First-principles data

We ran rev-vdW-DF2 on the reaction Ti(CH3CH(CH3)OH)(CH3CH(CH3)O)3(NH)* → Ti(CH3CH(CH3)O)3(NH)* + CH3CH(CH3)OH* on N/Ti-terminated TiN(100) and found that its transition-state Ti–O bond length for the bond being broken is 3.71 Å, its ν‡ (magnitude of the imaginary frequency, fixed slab) is 52 cm^-1, its total net Bader charge of the adsorbed species in the TS geometry is -0.95 e and its zero-point energy correction to the forward activation energy is -0.01 eV.